Calculated properties

DFT-LDA run on Mn6GaAgN2 in No. 225 (remark: doubtful) finished: net moment = 0.39 μB per atom
DFT-LDA run on hcp Re in P63/mmc, -0.75% biaxial strain in the (0001) plane (remark: doubtful) finished: mean Fermi velocity = 5.597 10⁵ m/s